Computed values

LDA gives Al substituting for Si (next to 4 Si) in GeSi2 (P3m1) (1 in 16) a substitutional energy of 0.81 eV. LDA gives Pb substituting for Sr in Sr2HfTiO6 (I4/m) (1 in 6) (remark: doubtful: it includes the strain energy of another functional's geometry) a substitutional energy of 4.39 eV. r²SCAN gives the point defect Pb<sub>Ga</sub> (site 3 of 3) in rhombohedral Ga<sub>3</sub>Al<sub>4</sub>P<sub>7</sub> (R3m) (1 in 9) a substitutional energy of 2.39 eV. PBE+D3(BJ) gives the point defect Ag<sub>Cu</sub> (8-fold site) in orthorhombic ordered CuSe<sub>0.5</sub>Te<sub>0.5</sub> (Pmm2) (1 in 16) a substitutional energy of 0.32 eV. MACE-MPA-0 (machine-learned potential) gives the point defect B<sub>C</sub> in orthorhombic TaWCN (Pmm2) (1 in 8) a substitutional energy of 0.28 eV. PBE+D3(BJ) predicts that P substituting for S (site 5 of 5) in Mo4S5Se3 (P3m1) (1 in 15) has a substitutional energy of 1.54 eV. GGA-PBE gives the point defect Zn<sub>Al</sub> (next to 4 As) in rhombohedral ordered AlP<sub>0.5</sub>As<sub>0.5</sub> (R3m) (1 in 16) a substitutional energy of 1.17 eV. MACE-MPA-0 (machine-learned potential) predicts that S substituting for P in zinc-blende AlP (F-43m) (1 in 16) has a substitutional energy of -0.29 eV. r²SCAN predicts that V substituting for Sn (site 1 of 2) in Sn3GeO8 (C2/m) (1 in 12) has a substitutional energy of -2.13 eV. SevenNet-0 (machine-learned potential) gives the point defect N<sub>O</sub> in stishovite (silica) (1 in 16) a substitutional energy of 4.94 eV. PET-OMAD-S (machine-learned potential) gives the point defect Bi<sub>Ge</sub> (next to 4 Ge) in tetragonal Ge<sub>2</sub>Si (I-4m2) (1 in 20) a substitutional energy of 1.17 eV. r2SCAN+rVV10 gives the point defect As<sub>S</sub> in monoclinic Hf<sub>2</sub>ZrS<sub>2</sub>Se<sub>4</sub> (Cm) (1 in 6) a substitutional energy of 2.71 eV. GGA-PBE predicts that the point defect Ag<sub>Y</sub> in B2 MgY (Pm-3m) (1 in 16) has a substitutional energy of 0.53 eV. r²SCAN predicts that the point defect Si<sub>As</sub> (site 3 of 3) in triclinic Ga<sub>6</sub>PNAs<sub>3</sub>Sb (P1) (1 in 12) (remark: doubtful: it includes the strain energy of another functional's geometry) has a substitutional energy of 1.29 eV. GGA-PBEsol gives P substituting for O (site 4 of 4) in KLaTi2O6 (Pmm2) (1 in 24) a substitutional energy of 8.03 eV. PET-OMat-S (machine-learned potential) gives the point defect P<sub>Te</sub> (site 1 of 2) in monoclinic SnGe<sub>2</sub>SeTe<sub>2</sub> (Cm) (1 in 8) a substitutional energy of 0.61 eV. MACE-MPA-0 (machine-learned potential) gives the point defect Sn<sub>Ga</sub> in trigonal YScGaN<sub>3</sub> (P3m1) (1 in 4) a substitutional energy of 1.08 eV. GGA-PBE predicts that the point defect Mg<sub>Ga</sub> in trigonal gallium phosphide (GaP) (P3m1) (1 in 18) (remark: doubtful) has a substitutional energy of 0.59 eV. GGA-PBEsol predicts that C substituting for N (next to 5 Hf and 1 Zr) in HfZrN2 (P4/nmm) (1 in 16) has a substitutional energy of 1.51 eV. GGA-PBE gives the point defect O<sub>P</sub> (next to 2 Al and 2 Ga) in tetragonal InGa<sub>2</sub>AlP<sub>4</sub> (P-4m2) (1 in 16) a substitutional energy of -1.02 eV. LDA gives Se substituting for I in SbSI (Pnma) (1 in 8) (remark: doubtful: it includes the strain energy of another functional's geometry) a substitutional energy of 2.09 eV. GGA-PBEsol gives the point defect Ga<sub>Si</sub> (site 1 of 2) in orthorhombic ordered Ge<sub>0.25</sub>Si<sub>0.75</sub>O<sub>2</sub> (Immm) (1 in 9) a substitutional energy of 4.38 eV. rVV10 gives the point defect W<sub>Nb</sub> in hexagonal VNbS<sub>4</sub> (P-6m2) (1 in 4) a substitutional energy of 0.69 eV. PBE+D3(BJ) predicts that the point defect Cl<sub>S</sub> in 1T-tantalum disulfide (P-3m1) (1 in 18) has a substitutional energy of -0.54 eV.